Computed values

According to DFT-PBEsol, Hf0.5Zr0.5O2:Cr (Pca2₁, 6.25% cation-site substitution, 1.56% of O sites vacant for charge balance) (σ = 0, single SQS configuration, Hf15Zr15Cr2O63) has an ε_r^S (static, mean) of 23.8, a low-frequency dielectric constant along [100], the long axis, at constant strain of 20.9, an ε_22^S (static) of 25.7 and a low-frequency dielectric constant along [001], the polar axis, at constant strain of 24.7.

At the DFT-PBEsol level, (Y, Al) co-substituted perovskite SrTiO3 (3 Y on Sr sites and 3 Al on Ti sites per 8 formula units) (single quasirandom supercell, lattice fixed at its zero-stress parameters, P1 symmetry, a ≤ b ≤ c in pseudocubic notation, single-domain state at 0 K) (remark: the same calculation in r2SCAN+rVV10 missed its lab check; the cell is polar, so this may be a frozen ferroelectric's response; omits the quantum motion that keeps real SrTiO3 non-polar) shows an orientationally averaged static dielectric constant of 85.4, a static dielectric constant along a of 112, a b-axis static dielectric constant of 97.2 and a c-axis static dielectric constant of 47.3.

According to DFT (LDA), a rutile cell of 8 TiO2 formula units with 1 Ti replaced with Al and 1 H inserted interstitially (lowest-energy configuration found, (110) film under -2% biaxial strain, space group P1, ideal rutile axes with a ≤ b, single domain, constant strain, 0 K) (remark: the same calculation in r2SCAN+rVV10 missed its lab check; the cell is polar, so this may be a frozen ferroelectric's response; undoped rutile TiO2 comes out much too soft) has an orientationally averaged static dielectric constant of 56.3, a through-thickness static relative permittivity of 69.5, a static dielectric constant along a of 49.3, a b-axis static dielectric constant of 63.2 and a c-axis static dielectric constant of 56.3.

At the DFT (LDA) level, 6.25 cat.% Gd + 3.12 cat.% Si co-doped tetragonal ZrO2 (P42/nmc) with compensating O vacancies on 1.56% of O sites (σ = 0, single SQS configuration, Zr29Gd2SiO63) (remark: the same calculation in r2SCAN+rVV10 missed its lab check) shows an ε_r^S (static, mean) of 32.5, a smallest principal component of the clamped static dielectric tensor of 23.9, an intermediate principal value of the clamped static dielectric tensor of 35.5 and an ε_max^S (static, largest principal value) of 38.1.

According to DFT-PBEsol, P21/c-phase Hf0.25Zr0.75O2 with an uncompensated oxygen-vacancy concentration of 6.25% of oxygen sites (σ = 0, single SQS configuration, Zr24Hf8O60) (remark: not checked against measurements) has an ε_r^S (static, mean) of 21.3, a tr(ε_∞)/3 of 6.72, a smallest principal component of the clamped static dielectric tensor of 17.2, an intermediate principal value of the clamped static dielectric tensor of 22.1 and an ε_max^S (static, largest principal value) of 24.6.

At the r2SCAN+rVV10 level, tetragonal (P42/nmc) ZrO2 with Mg on 3.12% of the cation sites and compensating vacancies on 1.56% of the O sites (clamped to the polar phase's (111) plane at +3% biaxial strain, in its own lowest orientation, one quasi-random Zr31MgO63 cell) (remark: this method missed its lab check; the tetragonal cell is distorted, and is tetragonal only on average) shows an ε_r^S (static, mean) of 32.9, a clamped static out-of-plane κ for a fourfold axis about 55° to the film normal of 25.3, a smallest principal component of the clamped static dielectric tensor of 20.0, an intermediate principal value of the clamped static dielectric tensor of 30.2 and an ε_max^S (static, largest principal value) of 48.4.

At the DFT-PBEsol level, tetragonal (P42/nmc) HfO2 with La on 3.12% of the cation sites and Ta on 3.12% of the cation sites (stress-free, one quasi-random Hf30LaTaO64 cell) (remark: the same calculation in r2SCAN+rVV10 missed its lab check; the tetragonal cell is distorted, and is tetragonal only on average; functionals disagree widely) shows an ε_r^S (static, mean) of 48.9, a smallest principal component of the clamped static dielectric tensor of 21.0, an intermediate principal value of the clamped static dielectric tensor of 53.5 and an ε_max^S (static, largest principal value) of 72.3.

At the DFT-r2SCAN level, P42/nmc-phase ZrO2 with 12.5% Mo cation substitution compensated by vacancies on 6.25% of the cation sites (σ = 0, single SQS configuration, Zr26Mo4O64) (remark: the same calculation in r2SCAN+rVV10 missed its lab check; the tetragonal cell is distorted, and is tetragonal only on average) shows an ε_r^S (static, mean) of 34.0, a smallest principal component of the clamped static dielectric tensor of 26.2, an intermediate principal value of the clamped static dielectric tensor of 34.6 and an ε_max^S (static, largest principal value) of 41.1.

According to DFT (LDA), Hf0.5Zr0.5O2:Sc (Pca2₁, 6.25% cation-site substitution, 1.56% of O sites vacant for charge balance) ((001) film, biaxial strain ε = 0%, one quasi-random cation arrangement in a Hf15Zr15Sc2O63 cell) (remark: not checked against measurements) has an ε_r^S (static, mean) of 22.6, a static dielectric constant normal to the film at fixed strain of 23.7, a tr(ε_∞)/3 of 5.28, a low-frequency dielectric constant along [100], the long axis, at constant strain of 19.9, an ε_22^S (static) of 24.2 and a low-frequency dielectric constant along [001], the polar axis, at constant strain of 23.7.

At the DFT-HSE06 level, ZrO2 in the tetragonal P42/nmc structure with Ga replacing 6.25% of the cations, charge-balanced by vacancies on 1.56% of the O sites (σ = 0, single SQS configuration, Zr30Ga2O63) (remark: the same calculation in r2SCAN+rVV10 missed its lab check) shows an ε_r^S (static, mean) of 44.8, a smallest principal component of the clamped static dielectric tensor of 19.2, an intermediate principal value of the clamped static dielectric tensor of 51.0 and an ε_max^S (static, largest principal value) of 64.3.

At the r2SCAN+rVV10 level, ZrO2:Ca (Pca2₁, 3.12% cation-site substitution, 1.56% of O sites vacant for charge balance) ((001) film, biaxial strain ε = -2%, one quasi-random cation arrangement in a Zr31CaO63 cell) (remark: not checked against measurements) shows an ε_r^S (static, mean) of 23.6, a static dielectric constant normal to the film at fixed strain of 27.1, a tr(ε_∞)/3 of 4.99, a low-frequency dielectric constant along [100], the long axis, at constant strain of 20.0, an ε_22^S (static) of 23.7 and a low-frequency dielectric constant along [001], the polar axis, at constant strain of 27.1.

At the DFT-PBEsol level, monoclinic HfO2, space group P21/c, with Ga on 12.5% and Ta on 12.5% of cation sites (σ = 0, single SQS configuration, Hf24Ga4Ta4O64) shows an ε_r^S (static, mean) of 20.0, a smallest principal component of the clamped static dielectric tensor of 16.8, an intermediate principal value of the clamped static dielectric tensor of 20.7 and an ε_max^S (static, largest principal value) of 22.6.